compound & space group & case & method & remark & result \\
\hline
m-phase ZrO$_2$ (P21/c) with a titanium content of 12.5% of all cations & - & epitaxially strained to the (111) plane of the polar phase at -2% biaxial strain, in its own lowest-energy orientation, single Zr$_{28}$Ti$_4$O$_{64}$ SQS & r2SCAN+rVV10 & not checked against measurements; the monoclinic phase is strongly distorted & shortest lattice parameter of the pseudocubic cell 5.036 Å; middle pseudocubic lattice parameter 5.132 Å; pseudocubic long-axis length 5.344 Å \\
niobium tetratelluride & P4/mcc, tetragonal & r2SCAN lattice parameters and atomic positions & r2SCAN with spin–orbit coupling + Boltzmann transport with a constant mean free path & the same calculation in r2SCAN missed its lab check; without dispersion, so weakly bound layers or chains may lie too far apart; so anisotropic that a polycrystal's value can lie far from the mean & normal Hall coefficient at 295 K (low field along a, negative for n-type conduction) -7.37 ×10⁻¹⁰ m³/C; low-field ordinary Hall coeff. (295 K, B ∥ c, n-type negative) -37.2 ×10⁻¹⁰ m³/C; directional mean of the ordinary Hall coefficient for ω$_{cτ}$ ≪ 1 at 295 K (R$_H$ < 0 for electrons) -17.3 ×10⁻¹⁰ m³/C \\
gas-phase dissociative electron attachment e⁻ + Si(NH2)(NMe2)3 → Si(NH2)(NMe2)2⁻ + NMe2 & - & - & B2GP-PLYP-D3(BJ)//ωB97X-D3(BJ) & not checked against measurements & thermodynamic threshold energy at 0 K 3.33 eV \\
α-wolfram & - & V$_\text{W}$-mediated Ru$_\text{W}$ diffusion, path: the lowest for long-range travel & DFT-PBEsol & this method missed its lab check & migration volume ΔV$_m$ = ∂E$_m$/∂P 0.3 Å^3; biaxial strain sensitivity of the activation energy for migration, (110) plane, tension positive, signed minimum over orientations -82 meV/%; rate of change of the diffusion barrier with equibiaxial tensile strain in the (110) plane, highest value over orientations 42 meV/%; lowest (signed) strain coefficient of the migration energy among orientations, under uniaxial tension along [100] -21 meV/%; highest change in migration barrier per unit tensile strain over all orientations, uniaxial stress along [100] 7 meV/% \\
monoclinic ZrO$_2$ of space group P21/c doped with La (6.25% of cation sites) and Gd (6.25% of cation sites), compensated by vacancies on 3.12% of O sites & - & stress-free, Zr$_{28}$La$_2$Gd$_2$O$_{62}$ SQS supercell, one configuration & DFT-PBEsol & - & orientationally averaged static dielectric constant, clamped cell 21.4; smallest principal static relative permittivity, strain-clamped 18.3; intermediate principal static κ at fixed strain 21.9; ε$_{max}$^S (static, largest principal value) 23.8 \\
non-crystalline In-Ga oxide of metal composition In:Ga = 3:1 & - & In atom (neighbours O at 2.12, 2.14, 2.15, 2.19 and 2.56 Å; H at 1.82 Å; nearest metal In at 3.13 Å; 1.82 Å from the defect) at interstitial H (charge -1; as H on metal; nearest metals In at 1.8 Å, In at 1.9 Å, Ga at 3.1 Å, In at 3.2 Å and In at 3.4 Å) & r2SCAN ΔSCF & not checked against measurements; a learned potential made the glass; usually not the lowest form at this charge; includes a lasting rearrangement of the glass; without the cell's charged background, about 0.2 eV higher per unit of positive charge & ΔBE(In 3d) relative to the In mean in the defect-free film -0.13 eV \\
hydroxyl-terminated α-Al$_2$O$_3$(0001) at a bridging OH coverage of 15.3 nm⁻² & - & Ta atom (in Cl4Ta; bonded to 4 Cl, and to 3 O of the surface) of the adsorbed product of the step O-H* + TaCl5 → O-TaCl4* + HCl, coverage = 0.73/nm2 & r2SCAN ΔSCF on r2SCAN+rVV10 geometries & not checked against measurements; the product may have lower forms; less sure for a transition metal in a compound & E$_B$(Ta 4f7/2) − E$_B$(Ta 4f7/2 of Ta bonded to 5 Cl in gas-phase TaCl$_5$) -2.96 eV; initial-state contribution to the Ta 4f7/2 core-level shift relative to Ta bonded to 5 Cl in gas-phase TaCl$_5$ -1.93 eV; electronic relaxation part of the tantalum 4f7/2 XPS shift, referenced to Ta attached to 5 Cl in TaCl$_5$ vapour -1.03 eV \\
clean TiN(100) & - & reaction MoCp2H2 → MoH2(C5H5)* + C5H5* (MoCp2H2 = bis(cyclopentadienyl)dihydridomolybdenum), surface cell area 1.16 nm² & r2SCAN+rVV10 & crowded by its periodic images & smallest of the 5 scissile molybdenum–carbon bond distances at the transition state 2.96 Å; longest molybdenum–carbon distance in the transition state among the 5 such bonds broken in the reaction 5.20 Å; lower bound on the magnitude of the imaginary vibrational frequency at the transition state 55 1/cm; ΔZPE‡ relative to the separated reactants -0.09 eV \\
single Re atom on unsupported graphene with a six-carbon hole (one ring) functionalized with H, one per rim atom on all 6 rim atoms & - & - & HSE06+rVV10 on r2SCAN+rVV10 geometries & not checked against measurements; a trap on the path costs more to leave; assumes that the spin changes freely & through-plane migration barrier across the sheet from the landing site 0.80 eV \\
single gas-phase pair of neutral Al and Sn atoms & - & energies in the center-of-mass system, classical scattering by the repulsive branch of the lowest state identified & scalar-relativistic ωB97M-V & not checked against measurements & momentum transfer cross-section σ$_{mt}$ at a collision energy of 100 eV 3.83 Å²; momentum transfer cross-section σ$_{mt}$ at a collision energy of 300 eV 2.32 Å²; momentum transfer cross-section σ$_{mt}$ at a collision energy of 1000 eV 1.18 Å² \\
W6 cluster on Rh(111) & - & lowest-energy structure found, unreacted with the surface & RPBE & the same calculation in r2SCAN+rVV10 missed its lab check; a larger cell may hold a lower, longer shape & energy gain per atom on clustering of isolated adatoms (positive if clustering is favorable) 0.39 eV; energy per atom relative to the bulk metal 1.36 eV; E$_b$ = (E$_{slab}$ + n E$_{atom}$ − E$_{cluster}$/slab)/n 6.30 eV; E_4 + E_2 − E$_N$ (adsorbed clusters, N the total number of atoms) 1.49 eV; E_3 + E_3 − E$_N$ (adsorbed clusters, N the total number of atoms) 1.01 eV \\
an O vacancy near the interface of nitrided SiO2 on the polar faces of 4H-SiC & - & 4.6 Å into the amorphous SiO2 from interface 1, the Si face, (0001), of 4H-SiC against nitrided SiO2, at a site bonded to 2 Si & DFT-HSE06 & one site in one model; one charge is only metastable; this method missed its lab check; includes rebonding & vertical -1 → 0 trap level referenced to the VBM of 4H-SiC 2.31 eV; structural relaxation energy after vertical charging, q = -1 to q = 0 1.79 eV; ΔQ = (Σ m$_i$ ΔR_i²)^½ between charge states 0 and -1 6.8 amu^½ Å \\
Mo(c-C(CHCH$_3$)CHCHCHCHCH)* → Mo* + c-C(CHCH$_3$)CHCHCHCHCH* on Mo(110) & - & - & harmonic transition-state theory on optB88-vdW//rev-vdW-DF2 & the same calculation in rev-vdW-DF2 missed its lab check on barriers; close to its periodic image, so may depend on the cell's size & log10 of the forward rate constant in s⁻¹ at 200 °C 8.0; log10 of the forward rate constant in s⁻¹ at 300 °C 8.9; log10 of the forward rate constant in s⁻¹ at 400 °C 9.6; 300 °C reverse rate constant per site at unit coverages, log10(k/s⁻¹) 6.7 \\
LuAlB4 & Pbam & r2SCAN structure, axes c < a < b & DFT-PBEsol & - & areal ballistic conductance for transport normal to the (001) plane 0.454 ×10¹⁵ S/m²; areal ballistic conductance for transport normal to the (100) plane 0.259 ×10¹⁵ S/m²; areal ballistic conductance for transport normal to the (010) plane 0.257 ×10¹⁵ S/m²; areal ballistic conductance for transport normal to the (110) plane 0.257 ×10¹⁵ S/m²; areal ballistic conductance for transport normal to the (101) plane 0.413 ×10¹⁵ S/m²; areal ballistic conductance for transport normal to the (011) plane 0.440 ×10¹⁵ S/m² \\
ZnF$_2$(110) facet & - & reaction Zn* + 2 F* + 2 H2(g) → Zn vacancy + ZnH2(g) + 2 HF(g) at a top Zn atom (originally bonded to 5 F), 1.65 nm² supercell & ωB97M-V//r2SCAN+rVV10 & r2SCAN+rVV10 missed its lab check on which materials etch & overall ΔE per removed atom 4.71 eV \\
Mn diffusion along the Cu(111)/Ti-terminated TiN(111) coincidence interface & - & 4:3 supercell match, relative rotation 30°, with the strain (-2.4% and -2.4%) applied to TiN & RPBE & the same calculation in r2SCAN missed its lab check; an idealized interface & E$_m$ of the substitutional Mn–Cu vacancy pair along [$\bar{1}$01] 0.45 eV; E$_m$ of the substitutional Mn–Cu vacancy pair along [1$\bar{2}$1] 0.45 eV \\
H-terminated 4H-SiC(000$\bar{1}$) (except at the reaction site) & - & reaction H(g) + NH2* → NH* + H2(g) (abstraction by a radical) at a surface C atom, H on an adjacent C atom, 0.98 nm² surface cell & r2SCAN+rVV10 & its k-points omit Γ, so the gap may be too wide & slab HOMO energy vs. vacuum before reaction -4.28 eV; slab ε$_{LUMO}$ referenced to the vacuum level (before reaction) -1.08 eV; vacuum-aligned highest occupied eigenvalue of the slab in the final state without any gas-phase product -4.59 eV; lowest unoccupied eigenvalue of the final-state slab (E$_{vac}$ = 0, any gas-phase product removed) -2.78 eV \\
(2×1)-reconstructed Si(100) surface with each dimer atom capped by one H & - & Cl atom (in Cl2P; bonded to P; one of 2 alike) of reacted PCl3 (split into Cl2P (on Si) and Cl (on Si)), coverage = 0.85/nm2 & PBEsol ΔSCF on r2SCAN+rVV10 geometries & its lab check passed, but had no case like this; other products may be lower & Cl 2p3/2 XPS peak position on a binding-energy scale zeroed at the adsorbate-free surface's vacuum level and calibrated with one measured line 204.13 eV \\
c-boron nitride & - & C–vacancy defect pair (C$_\text{N}$–V$_\text{N}$), most stable configuration of each charge state & DFT-r2SCAN & not checked against measurements & (+/0) defect level above the top of the valence band 0.87 eV; pressure dependence of the (+1/0) level above E$_V$, d(E$_T$ − E$_V$)/dP -17 meV/GPa; d[E$_C$ − ε(+1/0)]/dP 20 meV/GPa \\
non-crystalline In-Ga oxide of metal composition In:Ga = 2:1 & - & O atom (neighbours In at 2.10 Å (which has 5 O), In at 2.12 Å (3 O), In at 2.21 Å (5 O), In at 2.37 Å (5 O); 4.89 Å from the defect) at an O vacancy holding one H (charge 0; as H on metal; the missing O was bonded to 2 In and 1 Ga; nearest metals Ga at 1.9 Å, In at 2.2 Å, In at 2.3 Å, In at 3.4 Å and In at 3.5 Å) & HSE06 on r2SCAN geometries & a learned potential made the glass; this form is never the stable one in HSE06 & N$_s$↑ − N$_s$↓ in the atom's PAW sphere 0.008 electrons; l = 1 projected spin population in the atom's PAW augmentation sphere 0.073 electrons \\
gaseous Ru(O2CH)3⁺ & - & triplet, cation of: tris(formato)ruthenium & ωB97M-V//ωB97X-D3(BJ) & - & ΔE$_{elec}$(singlet − triplet) 0.18 eV \\
gaseous BCl(NMe2)2⁺ & - & doublet, cation of: chlorobis(dimethylamino)borane & ωB97X-D3(BJ) & - & distance between the boron and chlorine atoms 1.748 Å; smallest boron–nitrogen internuclear separation (central atom to ligand) 1.367 Å; maximum B–N distance (central atom to ligand) 1.525 Å; smallest angle between B–Cl and B–N bonds at the same B atom 111 deg; ∠(Cl–B–N)_max 128 deg; N–B–N valence angle 121 deg \\
halite-type Al$_{0.75}$Sc$_{0.25}$N with indium replacing 12.5% of the host cations & - & stress-free, Al$_{30}$Sc$_{12}$In$_6$N$_{48}$ SQS supercell, one configuration & r2SCAN+rVV10 & - & volume per cation site 19.29 Å^3 \\
titanium monocarbide & Fm$\bar{3}$m, cubic & vacancy-mediated migration of Co, C-site substitutional–vacancy pair, vacancy also on the C site & optB86b-vdW on r2SCAN geometries & not checked against measurements & solute–vacancy binding enthalpy at 0 K (positive when the pair is bound) 0.25 eV \\